DFT results

Q: What does r2SCAN-L give for Zr3TiWSi3 (P-6c2)?
A: The density of states within about 0.4 eV of the Fermi level is 0.601 states/eV per atom.

Q: What does rev-vdW-DF2 give for La2AgAl7 (P4mm, tetragonal)?
A: The density of states within about 0.4 eV of the Fermi level is 0.401 states/eV per atom.

Q: What does DFT (r2SCAN) give for a neutral Ti-on-Nb antisite (next to 1 Nb, 8 Ru, 1 Ta and 4 Ti) in TiTa2Nb3Ru6 (I4mm) (24-atom cell) (remark: doubtful: the average over energy may be far from the value at the Fermi level itself, and can even change the other way)?
A: The density of states within about 0.4 eV of the Fermi level is 0.665 states/eV per atom.

Task: estimate the DFT (LDA) result for a tantalum-for-titanium substitution (Ta_Ti) in TiSi2 (P3212, trigonal) (site fraction 1/9).
Answer: density of states within about 0.4 eV of the Fermi level 0.392 states/eV per atom

Task: estimate the SCAN+rVV10 result for Ti substituting for Hf in MgHf2Ni9 (P4/mmm) (1 in 8).
Answer: density of states within about 0.4 eV of the Fermi level 0.573 states/eV per atom, spin polarisation near the Fermi level -36.99 %, net spin moment of the cell 5.098 μB and largest spin moment on one atom 0.543 μB

Q: What does HISS give for a zirconium-for-lanthanum substitution (Zr_La) in LaYSbBi (R3m, rhombohedral) (dopant: Zr, 14.3%)?
A: The density of states within about 0.4 eV of the Fermi level is 0.118 states/eV per atom.

Q: What does DFT-PBEsol give for a neutral vacant bismuth site (Va_Bi) in Ba3Bi4O12 (Im-3, cubic) (38-atom host supercell)?
A: The density of states within about 0.4 eV of the Fermi level is 0.622 states/eV per atom.

Task: estimate the v2-sregTM result for Zr substituting for Y in YAuSi (P63mc) (1 in 8).
Answer: density of states within about 0.4 eV of the Fermi level 0.453 states/eV per atom